Simulation summary

Heusler SnTiNi₂ by r2SCAN0 → net magnetic moment μ 0.07 μ_B/atom